Formula  Case  Functional  Remark  Result
zinc-blende CSi  point defect Fe_Si, defect density 1e20 cm-3, -1 charge state, 5 unpaired spins, electron-phonon scattering not included  r2SCAN + T-matrix and Boltzmann transport  this method missed its lab check on dopants that give free carriers; the defect's scattering is probably a little low; leaves out scattering by the defect's spin or reorientation; may not be converged in the phonon mesh  lattice thermal conductivity at room temperature with defect scattering from force-constant changes only 354 W/(m·K)
amorphous mixed oxide of indium, gallium and zinc in the atomic proportions 1:3:2  O atom (bonded to 1 In, 1 Ga and 1 Zn; 2.92 Å from the defect) at interstitial H (charge -1; as H on metal; nearest metals Zn at 1.7 Å, Zn at 1.7 Å, Zn at 2.4 Å, Zn at 3.1 Å and In at 3.1 Å)  r2SCAN  not checked against measurements; a learned potential made the glass; usually not the lowest form at this charge; without the cell's charged background, about 0.2 eV higher per unit of positive charge; with the core hole its sign may differ  initial-state ΔBE(O 1s) vs. the O mean in the defect-free film -0.16 eV; O 1s BE shift (initial state only, same atom, defective minus pristine) -0.08 eV
a free-standing (112) film of 8 cation layers cut from tetragonal (P42/nmc) HfO2  indexed on a 3.6 × 3.6 × 5.2 Å cell, with 1 H2O taken up on each face per 36 Å² cell  r2SCAN on r2SCAN+rVV10 geometries  not checked against measurements; it may have no barrier to the lower form; only metastable  E − E_ref (ref.: bulk monoclinic P21/c with isolated H2O at 0 K) 338.4 meV per cation
Σ5 (001) twist grain boundary in fcc Rh  -  r2SCAN  -  r_void,max (void center to nearest nucleus) 2.00 Å